Simulation summary

Formula	Case	Functional	Remark	Result
(001)-oriented polar orthorhombic Hf$_{0.5}$Zr$_{0.5}$O$_2$ (space group Pca2_1) between short-circuited (110)-oriented molybdenum electrodes	monodomain layer 8 cation planes thick, ordered cation sublattice, +1% strain along both in-plane axes, abrupt junctions, bcc Mo strained to be commensurate with the layer, P taken as the difference from cubic fluorite	PBEsol on r2SCAN+rVV10 geometries	the same calculation in HSE06 missed its lab check	conduction-band offset from the electrode Fermi level (P away from the interface) 1.34 eV; conduction-band offset from the electrode Fermi level (P toward the interface) 0.99 eV; hole Schottky barrier height with polarization pointing away from the interface 2.70 eV; hole barrier height for polarization directed toward the interface 3.05 eV
slab of Pca2_1 Hf$_{0.5}$Zr$_{0.5}$O$_2$(001) in contact on both sides with the (001) surface of short-circuited iridium electrodes	8-cation-layer film, cation-ordered, fcc Ir electrodes strained to the film's lattice, monodomain, sharp interfaces, polarization referenced to the cubic fluorite phase	PBEsol with a finer k-mesh on r2SCAN+rVV10 geometries	the same calculation in HSE06 missed its lab check; the electrode is strained by up to 7.4%; an electrode reconstructed	conduction-band offset from the electrode Fermi level (P away from the interface) 1.97 eV; conduction-band offset from the electrode Fermi level (P toward the interface) 2.41 eV; hole Schottky barrier height with polarization pointing away from the interface 2.06 eV; hole barrier height for polarization directed toward the interface 1.63 eV
metal-ferroelectric-metal stack of (001)-oriented Pca2_1 HfO$_2$ and Si-terminated CoSi$_2$(001) at zero bias	t$_{FE}$ = 8 cation layers, CoSi$_2$ (fluorite type) strained to match the FE, single domain, abrupt electrode/FE interfaces, P = 0 for cubic fluorite	LDA on r2SCAN+rVV10 geometries	the same calculation in HSE06 missed its lab check; the electrode is strained by up to 5.6%	conduction-band offset from the electrode Fermi level (P away from the interface) 1.50 eV; conduction-band offset from the electrode Fermi level (P toward the interface) 1.43 eV; hole Schottky barrier height with polarization pointing away from the interface 2.78 eV; hole barrier height for polarization directed toward the interface 2.84 eV
short-circuited W(110)/ZrO$_2$(001)/W(110) capacitor with a monoclinic (P21/c) film	8 cation planes thick, clamped to the polar phase's lattice, twofold axis a along the polar phase's long axis, bcc W strained to fit the film, abrupt single-domain model	PBEsol on r2SCAN+rVV10 geometries	the same calculation in HSE06 missed its lab check	mean electron SBH of the two contacts 0.67 eV; hole injection barrier averaged over the top and bottom electrodes 2.96 eV
wurtzite AlN(0001) capacitor with short-circuited Pt(110) electrodes	single-domain film of 8 cation layers, abrupt interfaces, fcc-Pt coherently strained to the film	PBEsol on r2SCAN+rVV10 geometries	the same calculation in HSE06 missed its lab check; an electrode reconstructed	conduction-band offset from the electrode Fermi level (P away from the interface) 3.04 eV; conduction-band offset from the electrode Fermi level (P toward the interface) 2.90 eV; hole Schottky barrier height with polarization pointing away from the interface 1.18 eV; hole barrier height for polarization directed toward the interface 1.31 eV
IrAl(110)/FE-Hf$_{0.5}$Zr$_{0.5}$O$_2$(001) (Pca2_1)/IrAl(110) junction at zero bias (short circuit)	8 cation layers thick, ordered alloy, CsCl-type IrAl strained to match the film, abrupt interfaces, single domain, polarization relative to cubic fluorite	LDA on r2SCAN+rVV10 geometries	the same calculation in HSE06 missed its lab check	conduction-band offset from the electrode Fermi level (P away from the interface) 1.84 eV; conduction-band offset from the electrode Fermi level (P toward the interface) 1.84 eV; hole Schottky barrier height with polarization pointing away from the interface 2.16 eV; hole barrier height for polarization directed toward the interface 2.17 eV
wurtzite Al$_{0.67}$Sc$_{0.33}$N(0001) capacitor with short-circuited Ta(111) electrodes	8 cation planes thick, ordered alloy with zigzag chains of the rarer cation, bcc Ta strained to fit the film, single domain	PBEsol with a finer k-mesh on r2SCAN+rVV10 geometries	the same calculation in HSE06 missed its lab check; the electrode is strained by up to 5.3%; an electrode reconstructed; an interface reacted	conduction-band offset from the electrode Fermi level (P away from the interface) 0.82 eV; conduction-band offset from the electrode Fermi level (P toward the interface) 0.40 eV; hole Schottky barrier height with polarization pointing away from the interface 1.82 eV; hole barrier height for polarization directed toward the interface 2.25 eV
a shorted capacitor of wurtzite Al0.67Sc0.33N (0001) between Al(111) electrodes	8 cation planes thick, ordered alloy with zigzag chains of the rarer cation, fcc Al strained to fit the film, abrupt single-domain model, with 1/3 F added for each outermost cation at its top interface, polarized toward the top interface	LDA on r2SCAN+rVV10 geometries	the same calculation in HSE06 missed its lab check; an electrode reconstructed	conduction-band offset from the electrode Fermi level (P away from the interface) 0.50 eV; conduction-band offset from the electrode Fermi level (P toward the interface) 0.40 eV; hole Schottky barrier height with polarization pointing away from the interface 2.17 eV; hole barrier height for polarization directed toward the interface 2.27 eV